DFT results

an independent-particle absorption spectrum (r²SCAN+rVV10, shifted to HSE06's gap) gives the rubidium silver rhodium bromide Rb₂AgRhBr₆ (space group P-3m1, No. 164) a theoretical absorption onset offset E_onset − Eg of 0.19 eV, a Δn(589 nm) of 0.032 and an index of refraction at 589 nm of 2.15.
r2SCAN gives the magnesium tin oxide MgSn₂O₃ (space group Pnma, No. 62) a shear elastic modulus of 34 GPa and an E-modulus of 84 GPa.
HSE06, on the structure from r²SCAN+U predicts that the sodium vanadium oxide NaV₂O₄ (space group Pmmn, No. 59) has an electronic part of the relative permittivity (εel) of 4.85.
AMSET (on r²SCAN's bands) predicts that ZrSnSe4 (space group P-3m1) (wavelength: 780, thickness: 2000, diameter: 20, bias: 3, gap: HSE06, bands: semilocal) has an electron mobility in the photodiode of 52.5 cm² V⁻¹ s⁻¹ and a hole mobility in the photodiode of 60.5 cm² V⁻¹ s⁻¹.
r²SCAN+rVV10 predicts that the (110) surface plane of Na-In-Ga compound NaIn₂Ga (space group Pnma, No. 62) has a WF of 3.82 eV.
r2SCAN predicts that the Au-Zn-Sn compound Au₆Zn₈Sn (space group R-3, No. 148) has a magnetic moment per atom of 0.00 μ_B/atom.
r²SCAN+rVV10 gives the Zr-Sn compound ZrSn₂ (space group Fddd, No. 70) a density ρ of 8.08 g/cc, an energy relative to competing phases of -79 meV atom⁻¹, a cohesive energy of 4.80 eV/atom and a density of states at the Fermi level of 0.33 per eV per atom.
strained cells' levels (r²SCAN, without spin-orbit coupling) gives BeAl2SiN4 (space group I-42m) a deformation potential constant for holes of 2.5 eV.